Computed values

compound & symmetry & case & theory & remark & result \\
\hline
HfWO5 & Pm & neutral O vacancy (site 3 of 5), 28-atom cell & GGA-PBEsol & - & density of states within about 0.4 eV of the Fermi energy 0.168 states/eV per atom \\
LiCo₂O₄ & No. 10 & - & GGA-PBE & doubtful & density of states within about 0.4 eV of the Fermi energy 0.514 states/eV per atom; near-E_F spin polarization -64.52 % \\
SnMoS₂Se₂ & No. 156 & S_Mo[0] center (site 1 of 2), 36-atom cell & r2SCAN+rVV10 & - & density of states within about 0.4 eV of the Fermi energy 0.258 states/eV per atom \\
MoSeTe & No. 6 & - & GGA-PBE & - & density of states within about 0.4 eV of the Fermi energy 0.353 states/eV per atom \\
HfTaZrN₃ & No. 156 & O_N center (next to 3 Hf and 3 Zr), 16.7% O & GGA-PBEsol & - & density of states within about 0.4 eV of the Fermi energy 0.345 states/eV per atom \\
MgAl3 & Cmmm & Ga substituting for Mg, 1 in 8 & GGA-PBE & doubtful & density of states within about 0.4 eV of the Fermi energy 0.330 states/eV per atom \\
ordered Ta₀.₅Nb₀.₅C & No. 51 & W_Nb center, 1 in 8 & r2SCAN+SOC & - & density of states within about 0.4 eV of the Fermi energy 0.361 states/eV per atom \\
Ga₃BP₃Sb & No. 156 & - & DFT-LDA & - & density of states within about 0.4 eV of the Fermi energy 0.128 states/eV per atom \\
Zr₆CN₃ & No. 146 & - & GGA-PBE & - & density of states within about 0.4 eV of the Fermi energy 0.544 states/eV per atom \\
Ru5Ir & P-6m2 & - & AM05 & - & density of states within about 0.4 eV of the Fermi energy 0.816 states/eV per atom \\
fcc niobium dihydride & - & - & r2SCAN meta-GGA & - & density of states within about 0.4 eV of the Fermi energy 0.342 states/eV per atom \\
WSiC₂ & No. 156 & - & rSCAN & - & density of states within about 0.4 eV of the Fermi energy 0.277 states/eV per atom \\
AgPt & No. 123 & - & rSCAN & - & density of states within about 0.4 eV of the Fermi energy 0.601 states/eV per atom; polarization-averaged intraband plasma energy 6.954 eV; in-plane Drude plasma frequency 7.782 eV; Drude ħω_p (c-axis component) 4.895 eV; direction-averaged ρλ 8.896 10⁻¹⁶ Ω m²; in-plane ρ_0 × λ (⊥ c) 7.102 10⁻¹⁶ Ω m² \\
Pt₆Ge₂Si & No. 157 & Si_Pt[0] center (11-fold site), 27-atom cell & vdW-DF-cx & - & density of states within about 0.4 eV of the Fermi energy 0.232 states/eV per atom \\
TiNbS₄ & No. 65 & Cl_S center (next to 2 Nb and 1 Ti), 1 in 16 & GGA-PBEsol & - & density of states within about 0.4 eV of the Fermi energy 0.422 states/eV per atom \\
Ge₂SbGaTe₅ & No. 156 & Br_Te center (next to 6 Ge), 5% Br & DFT-LDA & doubtful: the average over energy may be far from the value at the Fermi level itself, and can even change the other way & density of states within about 0.4 eV of the Fermi energy 0.326 states/eV per atom \\